Simulation summary

CH3NCNCH2 surface species on a CoSi2(111) slab with silicon termination / r2SCAN+rVV10//rev-vdW-DF2 (remark: the same calculation in rev-vdW-DF2 missed its lab check) / E_form (ref. CH4(g), NH3(g), H2(g)): 4.49 eV
(111) generalized stacking fault at the midpoint of the 1/6[11-2] shear in an fcc Ir0.25Rh0.75 random solid solution, unsegregated / DFT (r2SCAN) (remark: rough) / fault-normal expansion: 0.06 Å
gas-phase reaction P(OMe)3 → PH(OMe)2 + HCHO / transition-state theory on PBE0-D3(BJ) (remark: not checked against measurements) / log10(k∞/s⁻¹) at 200 °C: -16.0 / log10(k∞/s⁻¹) at 300 °C: -11.0 / log10(k∞/s⁻¹) at 400 °C: -7.4
unsupported (111) nanosheet comprising 5 cationic layers of orthorhombic Pbcn-ZrO2, hkl in the 5.0 × 5.6 × 5.2 Å cell setting, 1 HF/48 Å² adsorbed on each face / r2SCAN+rVV10 (remark: not checked against measurements; the Pbcn crystal isn't quite a minimum; it may have no barrier to the lower form; only metastable) / average M–OH bond length for surface OH coordinated to 2 cations: 2.17 Å / mean Bader charge of surface μ_2-OH: -0.68 e
outward diffusion of O at the Rh(111) surface, 1.8 O atoms/nm², from its most stable site up to 2.15 Å deep to that on the surface / r2SCAN+rVV10 on rescaled rev-vdW-DF2 geometries (remark: the slab may have a lower magnetic state) / energy barrier for the entire pathway, neglecting zero-point vibrational energy: 0.55 eV
single Ru adatom on a pseudomorphic Ir bilayer on Ru(0001) / transition-state theory on RPBE with r2SCAN+rVV10's prefactor (remark: not checked against measurements; functionals disagree on its spin; the added element's arrangement is assumed) / single-path hopping rate in the most favorable direction at 25 °C: 2.2e+06 s⁻¹ / single-path hopping rate in the most favorable direction at 100 °C: 3.7e+07 s⁻¹ / single-path hopping rate in the most favorable direction at 250 °C: 9.2e+08 s⁻¹ / single-path hopping rate in the most favorable direction at 400 °C: 5.4e+09 s⁻¹
a-SiO2 with surface OH (rearranged structure) after OH → Cl exchange at 0.7 sites/nm², reaction OH(surface) + 1/2 Cl2(g) → Cl(surface) + 1/2 O2(g) + 1/2 H2(g), 1.45 nm^2 surface supercell / RPBE//r2SCAN+rVV10 (remark: not checked against measurements; one patch of a glass that a learned potential made) / ΔE_r averaged over coverage from 0 to this value: 1.59 eV
AlCl3/α-Al2O3(1-102) (clean surface), molecularly adsorbed at 0.82 per nm² / HSE06-D3//r2SCAN+rVV10 (remark: not checked against measurements; counts from the monomer, though the vapour can be largely dimers) / ΔE_ads (negative means binding): -3.92 eV
bare molybdenum(110), reaction Mo(NtBu)2(NMe2)2 → Mo(NtBu)2(NMe2)* + NMe2* (Mo(NtBu)2(NMe2)2 = bis(tert-butylimido)bis(dimethylamido)molybdenum) at a full inhibitor layer of aniline (bound by aniline → C6H6N* + ½ H2; 2.6 per nm²), less one molecule per cell,, surface cell area 1.54 nm², p = 10 Pa / transition-state theory on r2SCAN+rVV10 (remark: not checked against measurements; a product has no bond to the surface, and might desorb; an unconfirmed saddle; the product can fall back, so it assumes a further step that takes 1 s; with estimated vibrations) / log10 of the net rate per site in s⁻¹ at 150 °C, ignoring competing reactions: -4.4 / log10 of the net rate per site in s⁻¹ at 250 °C, ignoring competing reactions: -7.3 / log10 of the net rate per site in s⁻¹ at 350 °C, ignoring competing reactions: -9.2
gas-phase reaction HfI4 + cyclo[NHSiH2NHSiH2] → Hf(NHSiH2NHSiH2I)I3, second reactant: a molecular model of a silazane ring of two Si; surface modeled: silicon nitride / PBE0-D3(BJ)//ωB97X-D3(BJ) (remark: not checked against measurements; a structure keeps a stray imaginary mode) / activation enthalpy at 298 K relative to the separated reactants on the singlet surface: -23.8 kJ mol⁻¹
indium-doped wurtzite Zn0.67Mg0.33O (8.33% of the cation sites) with 4.17% compensating cation vacancies, fully relaxed, single Zn26Mg16In4O48 SQS / hybrid DFT (HSE06) (remark: this method missed its lab check) / computed E_gap (counting any defect levels): 2.8 eV
reaction Ti(NH2)CpCl3* → TiCpCl3* + NH2* on N/Ti-terminated TiN(100) / optB88-vdW//rev-vdW-DF2 (remark: this method puts whole depositions too far uphill) / ΔE_rxn (species adsorbed separately): 1.21 eV
filled skutterudite Fe4LaP12, DFT-r2SCAN optimised crystal structure / PBEsol + Boltzmann transport with a constant mean free path (remark: not checked against measurements) / transverse orbital magnetoresistance Δρ/ρ at Bλ = 100 T nm (averaged over three axes): 0.95 % / transverse orbital magnetoresistance Δρ/ρ at Bλ = 1000 T nm (averaged over three axes): 34 % / orbital Δρ/ρ (B ∥ I, three-axis average, Bℓ = 100 T nm): 0.49 % / orbital Δρ/ρ (B ∥ I, three-axis average, Bℓ = 1000 T nm): 13 %
bare Ir(111), surface Ir atom (bonded to 9 Ir, and to C of the adsorbate; 0.1 Å above the adsorbate-free surface's top heavy atom) beside the adsorbed product of the step InMe3 → InMe2* + Me*, coverage 0.98 per nm² / r2SCAN+rVV10 (remark: the product may have lower forms) / Ir-Ir bond length (min): 2.71 Å / max. Ir-Ir bond distance: 2.78 Å / substrate–adsorbate bond distance d(Ir–C): 2.11 Å
gas-phase DEA channel Ta(GeH3)Cl4 + e⁻ → TaCl4⁻ + GeH3 / ωB97M-V//ωB97X-D3(BJ) (remark: not checked against measurements; a ground state's spin is unsure) / thermochemical reaction threshold ΔE(0 K): -0.23 eV
initially bare rutile TiO2(110), after adsorbing 3.5 HBr per nm², reaction HBr(g) → HBr(surface, split or whole), 1.15 nm² cell / HSE06//r2SCAN+rVV10 (remark: not checked against measurements; sensitive to the slab's thickness) / ΔE_r averaged over coverage from 0 to this value: -0.98 eV / mean reaction energy between 2.6 nm⁻² and this coverage: -0.70 eV
wurtzite CdS, Ni at an interstitial site / r2SCAN+rVV10 with HSE06 band edges (remark: a lower state may be missing; less sure for a partly filled d or f shell) / transition level ε(2+/1+) measured from the VBM: 0.43 eV / transition level ε(2+/1+) measured down from the CBM: 1.80 eV / transition level ε(1+/0) measured from the VBM: 1.79 eV / transition level ε(1+/0) measured down from the CBM: 0.44 eV
a-InGaZnO4, O atom (bonded to 2 In and 1 Ga; 3.44 Å from the defect) at interstitial H (charge -1; as H on metal; nearest metals Zn at 1.7 Å, Ga at 1.7 Å, Ga at 3.1 Å, In at 3.4 Å and In at 3.4 Å) / HSE06 on r2SCAN geometries (remark: such values missed their lab check; a learned potential made the glass; usually not the lowest form at this charge; includes a lasting rearrangement of the glass) / oxygen-17 quadrupolar coupling C_Q: 5.89 MHz
amorphous HfO2 with 6.7 OH per nm², reaction O-H* + MoCl5 → O-MoCl4* + HCl at a full inhibitor layer of acetic acid (bound by AcOH + OH* → C2H3O2* + H2O; 6.7 per nm²), less one molecule per cell,, 1.19 nm² cell / r2SCAN+rVV10 (remark: not checked against measurements; a surface atom is drawn up, over an unknown barrier; one patch of a glass that a learned potential made; other bonds change too) / E(adsorbed products) − E(separated reactants): -1.50 eV / energy of the separated products relative to the separated reactants: -1.05 eV
AlRu (Pm-3m, no. 221), substitutional Ge impurity at the Al site / DFT (r2SCAN) / defect relaxation volume (216-site supercell): 0.0 Å3 / shortest defect–Ru distance: 2.55 Å / QTAIM charge of the Ge defect atom: 0.24 e
Cu2As (P4/nmm, no. 129), DFT-r2SCAN optimised crystal structure / r2SCAN + Boltzmann transport with a constant mean free path (remark: this method missed its lab check) / apparent carrier concentration from the magnitude of the mean Hall coefficient at 295 K: 8.51 ×10²² cm⁻³ / μ_Hall/ℓ (T = 295 K, MFP ℓ in nm): 0.708 cm2/V·s
PhSH adsorbed on Si(100)-(2×1), with one H on each dimer atom, molecularly adsorbed at 0.85 per nm² / r2SCAN+rVV10 / net Bader charge of the adsorbate: 0.00 e / adsorption-induced vacuum level shift: -0.08 eV
non-crystalline Ta2O5 with 4.7 surface OH groups per square nanometer, reaction O-[C3H9Si]* + Hf(NMe2)4 → O-Hf(NMe2)3* + [C3H9Si]NMe2 (Hf(NMe2)4 = tetrakis(dimethylamido)hafnium) at a full inhibitor layer of (dimethylamino)trimethylsilane (bound by SiMe3(NMe2) + H* → SiC3H9* + C2H7N; 3.9 per nm²), less one molecule per cell,, surface cell area 1.27 nm², p = 10 Pa / transition-state theory on HSE06-D3(BJ)//r2SCAN+rVV10 (remark: not checked against measurements; from a constrained structure, not a true saddle; one patch of a glass that a learned potential made; the slab has a lower form; with estimated vibrations) / log10(k/s⁻¹) from the adsorbed state at 250 °C: -11.3
IrO2 (P4_2/mnm, no. 136), Cu solute, element-rich limits at μ_i = μ_i(pure element) or where a vacancy formation energy reaches zero, other compounds neglected / optB86b-vdW on r2SCAN geometries (remark: the same calculation in r2SCAN missed its lab check; a structure wasn't relaxed in its final electronic state; this route is in doubt) / equilibrium activation energy Q for diffusion via Ir vacancies in the Ir-rich limit, measured from its lowest-energy site: 7.42 eV / activation energy for Ir-vacancy-mediated diffusion at equilibrium under O-rich conditions, referenced to the most stable site: 4.58 eV